Computed values

According to r²SCAN+rVV10, a C atom (in CH3; bonded to 3 H, and to Ir of the surface; one of 2 alike) of reacted InMe3 (split into CH3In (on Ir) and 2 × CH3 (on Ir)) on Ir(111), with a quarter layer of O in fcc hollows (2×2) (coverage 0.98 per nm²) (remark: other products may be lower) has a bond length C-H of 1.09 Å, a bond length C-Ir (to the surface) of 2.11 Å and a height above the adsorbate-free surface's top heavy atom of 1.0 Å.

At the optB88-vdW//rev-vdW-DF2 level, the carbon-depositing step CH₃CC* → CH₃C* + C* on the (0001) face of ruthenium (remark: not checked against measurements) shows a reaction energy (each species adsorbed separately) of -0.35 eV.

According to vdW-DF2, SiCl₂ on an otherwise clean Rh(111) surface (adsorbed without dissociation, 1.01/nm²) (remark: the same calculation in r2SCAN+rVV10 missed its lab check; at best metastable, as a reacted form is lower in r2SCAN+rVV10) has an adsorption energy (negative if bound) of -2.45 eV.

According to r²SCAN-D4/SMD//B3LYP-D4, Si–H bond scission by HF₂⁻(aq) in the Si(OSiH₃)₃–H cluster representing the native oxide of Si (3 extra explicit H2O, [etchant] = 1 M, associative pathway) (remark: this method missed its lab check; in ωB97M-V/SMD it lies below a neighboring minimum, so is no barrier from that side) has a Gibbs energy of the second transition state relative to the separated reactants (Si-O breaks, 25 °C) of 61.7 kJ/mol.

According to r²SCAN, interstitial H near the interface of amorphous Al2O3 on amorphous InGaZnO4 (5.2 Å into the amorphous Al2O3 from interface 2, bonded to 1 O at charge +1, bonded to 3 Al at charge -1, Fermi level at the VBM of amorphous InGaZnO4, against H2 molecules) (remark: one site in one model; not checked against measurements) has a formation energy (charge +1) of -2.10 eV and a formation energy (charge 0) of 2.37 eV.

According to r²SCAN + Boltzmann transport with a constant relaxation time, W3NiB3 in Cmcm (r2SCAN structure, axes a < b < c) (remark: this method missed its lab check on Hall coefficients for a constant mean free path) has an ordinary weak-field Hall coefficient at 295 K (negative if electron-like) (field along a) of -3.51 ×10⁻¹⁰ m³/C, an ordinary weak-field Hall coefficient at 295 K (negative if electron-like) (field along b) of -2.09 ×10⁻¹⁰ m³/C, an ordinary weak-field Hall coefficient at 295 K (negative if electron-like) (field along c) of -4.01 ×10⁻¹⁰ m³/C and an ordinary weak-field Hall coefficient at 295 K (negative if electron-like) (averaged over directions) of -3.20 ×10⁻¹⁰ m³/C.

According to r²SCAN, interstitial Ta in monoclinic HfO2 in P21/c (net spin 1 μB at charge +2 and 0 μB at charge +1) (remark: the host also self-traps holes; from an extrapolated curve; such barriers missed their lab check, and real ones can be far lower) has a classical capture barrier from the configuration-coordinate curves (hole capture at charge +1) of 2.35 eV.

According to HSE06-D3(BJ)//r²SCAN+rVV10, the reaction acetone → C3H6O* (in which the surface's O-Si bond parts) on a-SiO₂ slab with 4.1 surface OH per nm² (1.45 nm² of surface per supercell) (remark: r2SCAN+rVV10 missed its lab check on barriers; one patch of a glass that a learned potential made; the slab has a lower form) has an activation barrier (from the adsorbed state) of 2.17 eV and a transition-state energy (relative to the separated reactants) of 0.96 eV.

At the rev-vdW-DF2 level, Ni3Si in Pm-3m shows a volume of 10.7 Å³ per atom.

At the r²SCAN with HSE06 band edges level, interstitial Pd in alpha-Al2O3 in R-3c (remark: a lower state may be missing; the guest may have taken a host atom's site; less sure for a partly filled d or f shell; an unsure finite-size correction; the host's gap may be too narrow) shows a transition level above valence band (+4/+3) of 1.79 eV, a transition level below conduction band (+4/+3) of 6.32 eV, a transition level above valence band (+3/+2) of 2.69 eV and a transition level below conduction band (+3/+2) of 5.42 eV.

According to PBEsol on r²SCAN geometries, aluminum vacancy diffusion in V₂AlC in P6₃/mmc, hexagonal (self-diffusion) (remark: not checked against measurements; activation energies built on it missed their lab check) has a migration barrier (within the (001) plane) of 0.78 eV.

At the PBEsol ΔSCF on HSE06 geometries level, an O atom (bonded to 2 Hf at 2.08 Å and 1 La at 2.57 Å; 0.3 Å into the amorphous La2O3 from the interface) in a stack of non-crystalline La₂O₃ layer over a non-crystalline HfO₂ underlayer (remark: atoms' shifts narrowly missed their lab check; one small model of the interface) shows a core-level O 1s binding-energy shift (relative to the mean line inside the amorphous La2O3) of 0.84 eV, an initial-state part of the O 1s shift (relative to the mean line inside the amorphous La2O3) of 0.67 eV and a final-state (screening) part of the O 1s shift (relative to the mean line inside the amorphous La2O3) of 0.17 eV.

According to HSE06 ΔSCF on r²SCAN geometries, the nitrogen-nitrogen pair (N_O–N_O) in β-Ga₂O₃ (charge +2, on the O site with 3 Ga at 1.84 to 1.94 Å, atom: N with 1 N at 1.25 Å and 2 Ga at 1.99 to 2.18 Å, part of the defect) (remark: such values missed their lab check) has a core-level N 1s binding-energy shift (relative to N on O's site at charge -1) of 5.15 eV.

At the r²SCAN+rVV10 level, single Cs atom on suspended 1H-MoS₂ monolayer with a 21.8° 5-7 tilt grain boundary having Mo-Mo bonds (at the saddle point for penetration through the sheet) shows a distance from the sheet's mid-plane of 0.00 Å, a Bader charge of Cs of 0.64 e, a Hirshfeld moment of Cs of 0.07 μB, a net spin moment of 1 μB, a shortest Cs-Mo distance of 2.69 Å and a shortest Cs-S distance of 3.10 Å.

At the HSE06 on r²SCAN geometries level, a Zn atom (bonded to 4 O at 1.88 to 2.05 Å) in low-density a-InGaZnO₄ (ρ = 5.24 g/cm³) (no defects, quench #2) (remark: such values missed their lab check; a learned potential made the glass) shows a quadrupole coupling C_Q of ⁶⁷Zn of -28.1 MHz.

According to r²SCAN+rVV10, wurtzite AlN alloyed with Ca and Zr at 16.7% and 16.7% of the cation sites, respectively ((0001)-oriented film at -1% biaxial strain, single Al₃₂Ca₈Zr₈N₄₈ special quasirandom structure) has an effective coordination number of N of 3.5 and a mean bond length of N of 1.941 Å.

At the ωB97M-V//ωB97X-D3(BJ) level, the gas-phase dissociation TaCl2(NH2)⁻ → TaCl2⁻ + NH2 (remark: not checked against measurements; a ground state's spin is unsure) shows a dissociation energy at 0 K of 3.69 eV.

At the r²SCAN+rVV10 level, a single Cu adatom on W(110) with Pd in a quarter of its top layer (remark: the added element's arrangement is assumed) shows an energy change on exchange with a surface atom of -0.344 eV.

According to r²SCAN+rVV10, the etch step (*Ge)GeCl3 + *Ge-Cl → *Ge-*Ge + GeCl4(g), where the two that stay were already bonded before the step (GeCl4 leaving, with a neighbour's Cl; once the site has reacted with 2 Cl2) on germanium (100)-(2×1) with a single chlorine on each dimer atom (periodic surface cell, 1.28 nm² in area) (remark: this method missed its lab check on desorption; includes the strain of a crowded layer) has a reaction energy (to the separated products) of -0.31 eV.

According to HSE06 on r²SCAN geometries, a Zn atom (bonded to 3 O; to 4 O without the defect; 2.06 Å from the defect) at an O vacancy (charge 0; the missing O was bonded to 2 In and 2 Zn; nearest metals In at 1.8 Å, Zn at 2.0 Å, Zn at 2.1 Å, In at 2.4 Å and Zn at 3.2 Å) in amorphous In-Ga-Zn-O (In:Ga:Zn = 3:1:1) (remark: such values missed their lab check; a learned potential made the glass) has a quadrupole coupling C_Q of ⁶⁷Zn of 24.2 MHz.

At the PBE0-D3(BJ)/SMD//B3LYP-D4 level, aqueous-phase Al–O bond scission in the Al₂O₃ cluster model Al(OH)₂(H₂O)-OAl(OH)₂(H₂O) by HO₂⁻ without O–O cleavage in the anion (explicit solvation by 3 further H2O, 1 mol dm⁻³ etchant, mechanism in which the metal first coordinates the new ligand) (remark: this method missed its lab check; the change with temperature is unreliable; the metal has fewer neighbors than in many solids, so may react far more easily than its film; the metal may hold too few waters; ωB97M-V's barriers on metals are below measured ones; forms with a further bridge, which can be much lower, were left out) shows a log10 of the Eyring rate per bond in s⁻¹ (80 °C, 1 mol/L of etchant) of 4.7.

According to HSE06, a complex of added H and an As dangling bond (back bonds to two Ga and one In) in the vicinity of the Al₂O₃–In₀.₅Ga₀.₅As(110) interface (interface 1 (upper (110) face of In₀.₅Ga₀.₅As under Al₂O₃), 0.6 Å into In₀.₅Ga₀.₅As) (remark: one site in one model; the defect moves or rebonds away from this site; a lower structure may be missing; not checked against measurements) has a binding energy (positive if bound) relative to interstitial H 8.0 Å into the In0.5Ga0.5As (Fermi level at the VBM of In0.5Ga0.5As) of 0.55 eV, a binding energy (positive if bound) relative to interstitial H 8.0 Å into the In0.5Ga0.5As (Fermi level at mid-gap of In0.5Ga0.5As) of 0.55 eV and a binding energy (positive if bound) relative to interstitial H 8.0 Å into the In0.5Ga0.5As (Fermi level at the CBM of In0.5Ga0.5As) of 0.55 eV.

At the r²SCAN + Boltzmann transport with a constant mean free path level, Nb₃S₄ in P6₃/m, hexagonal (r²SCAN geometry) (remark: not checked against measurements) shows a transverse orbital magnetoresistance Δρ/ρ (averaged over three axes, with field times mean free path at 100 T nm) of 2.1 %, a transverse orbital magnetoresistance Δρ/ρ (averaged over three axes, with field times mean free path at 1000 T nm) of 73 %, a longitudinal orbital magnetoresistance Δρ/ρ (averaged over three axes, with field times mean free path at 100 T nm) of 1.1 % and a longitudinal orbital magnetoresistance Δρ/ρ (averaged over three axes, with field times mean free path at 1000 T nm) of 29 %.

According to CCSD(T)//ωB97X-D3(BJ), the gas-phase dissociative ionization e⁻ + Ge(O)Me → GeMe⁺ + O + 2 e⁻ (remark: not checked against measurements) has a thermochemical threshold energy at 0 K of 11.70 eV.